{"formula": "Ni1 Ta7", "sg": "P4/mmm, tetragonal", "xc": "PET-OMat-S (machine-learned potential)", "shear modulus (Hill average) [GPa]": 45.53, "Young's modulus (Hill average) [GPa]": 126.6, "elastic constant C11 [GPa]": 253.9, "elastic constant C12 [GPa]": 164.7, "elastic constant C13 [GPa]": 159.7, "elastic constant C33 [GPa]": 248.2}
{"formula": "VTa2W3", "sg": "P4/mmm", "xc": "PET-MAD-S 1.6 (machine-learned potential)", "shear modulus (Hill average) [GPa]": 67.41, "Young's modulus (Hill average) [GPa]": 181.8, "elastic constant C11 [GPa]": 288.1, "elastic constant C12 [GPa]": 158.3, "elastic constant C13 [GPa]": 157.2, "elastic constant C33 [GPa]": 280.0}
{"formula": "Ca1 I1 N1 Sr1", "sg": "R3m, rhombohedral", "xc": "PET-MAD-S 1.6 (machine-learned potential)", "shear modulus (Hill average) [GPa]": 31.47, "Young's modulus (Hill average) [GPa]": 77.68, "elastic constant C11 [GPa]": 98.15, "elastic constant C12 [GPa]": 33.05, "elastic constant C13 [GPa]": 20.69, "elastic constant C33 [GPa]": 94.32}
{"formula": "As1 Na1 Sr1", "sg": "F4̄3m, cubic", "xc": "DFT (PBEsol)", "shear modulus (Hill average) [GPa]": 17.59, "Young's modulus (Hill average) [GPa]": 44.46, "elastic constant C11 [GPa]": 61.19, "elastic constant C12 [GPa]": 16.46, "elastic constant C44 [GPa]": 14.97}
{"formula": "Cu1 Hf8 Rh2 Ru1", "sg": "I4/mmm, tetragonal", "xc": "PET-MAD-S 1.6 (machine-learned potential)", "shear modulus (Hill average) [GPa]": 51.58, "Young's modulus (Hill average) [GPa]": 136.7, "elastic constant C11 [GPa]": 201.1, "elastic constant C12 [GPa]": 93.06, "elastic constant C13 [GPa]": 106.2, "elastic constant C33 [GPa]": 162.2}
{"formula": "Hf1 O3 Zn1", "sg": "R3̄, rhombohedral", "xc": "DFT (PBEsol)", "shear modulus (Hill average) [GPa]": 39.83, "Young's modulus (Hill average) [GPa]": 110.8, "elastic constant C11 [GPa]": 298.6, "elastic constant C12 [GPa]": 167.6, "elastic constant C13 [GPa]": 101.2}
{"formula": "Hg2 Mg1 S1 Te2", "sg": "Cm, monoclinic", "xc": "PET-MAD-S 1.6 (machine-learned potential)", "shear modulus (Hill average) [GPa]": 12.99, "Young's modulus (Hill average) [GPa]": 35.32, "Poisson's ratio (Hill average)": 0.360, "longitudinal speed of sound in a polycrystal [km/s]": 3.071, "transverse speed of sound in a polycrystal [km/s]": 1.438, "elastic Debye temperature [K]": 152.8}
{"formula": "Gd4O4SeS", "sg": "C2/m", "xc": "MACE-MPA-0 (machine-learned potential)", "shear modulus (Hill average) [GPa]": 58.72, "Young's modulus (Hill average) [GPa]": 149.6, "highest zone-centre vibration of the computed cell [cm⁻¹]": 462.0, "energy of mixing from Gd2O2S and Gd2O2Se in the P-3m1 structure [meV/atom]": 3.892, "Poisson's ratio (Hill average)": 0.274, "longitudinal speed of sound in a polycrystal [km/s]": 5.013}